Calculated properties

gaseous Mo(SiCl3)Cl3
functional: ωB97M-V//ωB97X-D3(BJ)
ground-state spin multiplicity: 3

gaseous Rh(acac)(C2H4)2⁺, cation of: (acetylacetonato)bis(ethylene)rhodium
functional: ωB97M-V//ωB97X-D3(BJ)
ground-state spin multiplicity: 2

gaseous TaCl3(NEtMe)⁺, cation of: trichloro(ethylmethylamido)tantalum
functional: ωB97M-V//ωB97X-D3(BJ)
ground-state spin multiplicity: 1

gaseous Ta(NH2), name: amidotantalum
functional: ωB97M-V//ωB97X-D3(BJ)
ground-state spin multiplicity: 3